Calculated properties

Within HSE06, W on Hf's site next to interstitial H in monoclinic HfO2 [P21/c] (net spin 2 μB at charge -1 and 1 μB at charge -2, in a metastable form at charge -1) (remark: such energies were too low in their lab check) is found to have a vertical electron photoionization energy of the defect in charge state -2 of 2.38 eV.